Formula	Symmetry	System	Functional	Atomic volume [Å³/atom]
ordered Si₀.₅Ge₀.₅	P6̄m2, no. 187	(0001) biaxial strain, ε = +0.5%	GFN1-xTB (tight binding)	23
AlAgTa	Imma, no. 74	-	DFT-PBEsol	16
Mg6Zn2N	Fm-3m	-	r2SCAN+rVV10	17
TlCsO₂	R3̄m, no. 166	(0001) biaxial strain, ε = -0.75%	DFT-PBEsol	18